Calculations on a Si atom (bonded to 4 O at 1.61 to 1.63 Å; 7.3 Å into the amorphous SiO2 from the interface) in a stack of amorphous SiO2 on monolayer MoS2 with HSE06 on HSE06+D3(BJ) geometries (remark: one small model of the interface) yield a ground-state IAO charge of Si of 1.84 e.
With HSE06 ΔSCF on r²SCAN geometries, we obtain for an In atom (neighbours O at 2.08, 2.16, 2.18, 2.18 and 2.28 Å; H at 1.94 Å; nearest metal Ga at 3.09 Å; 1.94 Å from the defect) at an O vacancy holding one H (charge -1; as H on metal; the missing O was bonded to 3 In and 1 Ga; nearest metals Ga at 2.0 Å, In at 2.3 Å, In at 2.3 Å, In at 2.8 Å and Zn at 3.5 Å) in amorphous InGaZnO_x (In/Ga/Zn molar ratio 3/2/1) (remark: not checked against measurements; a learned potential made the glass; it may ionize in a larger cell; metals trap two of the electrons, and in HSE06 such forms are almost never as stable as charge +1; includes a lasting rearrangement of the glass; without the cell's charged background, about 0.2 eV higher per unit of positive charge) an In 3d core-level binding energy shift relative to the In average in the defect-free film of -0.22 eV.